DFT results

orthorhombic CuAu5 (space group Cmmm)
functional: DFT (PBEsol)
enthalpy of formation: -0.02 eV per atom

tetragonal Sr2RhAg (space group P4/mmm)
functional: TM
enthalpy of formation: -0.06 eV per atom

cubic TiSiO4 (space group F-43m)
functional: MACE-MPA-0 (machine-learned potential)
enthalpy of formation: -3.04 eV per atom

trigonal HgBiP (space group P3m1)
functional: DFT (PBEsol)
enthalpy of formation: 0.12 eV per atom

trigonal InGa2Al3As6 (space group P3m1)
functional: PET-OMat-S (machine-learned potential)
enthalpy of formation: -0.37 eV per atom

Hf3SnSe5Te3 (space group P3m1)
functional: HSE06 hybrid DFT
remark: doubtful: it includes the strain energy of another functional's geometry
enthalpy of formation: -1.05 eV per atom

tetragonal SrAuPdSi2 (space group I-4m2)
functional: r2SCAN meta-GGA
enthalpy of formation: -0.64 eV per atom

Cs2Au2ZnHgTe4 (space group C222)
functional: rev-vdW-DF2
enthalpy of formation: -0.55 eV per atom